DFT results

formula	case	theory	remark	shortest distance from the molecule's O to the surface's Al [Å]	shortest distance from the molecule's H to the surface's O [Å]	shortest distance from the molecule's O to the surface's H [Å]	maximum Si-O bond elongation upon adsorption [%]	Bader net charge of the adsorbate [e]
a-Al2O3 (7.2 OH/nm²)	butyltrihydroxysilane adsorbed, cell footprint 1.11 nm²	r2SCAN+rVV10	one patch of a glass that a learned potential made; the slab has a lower form	1.97	1.73	1.74	5	-0.04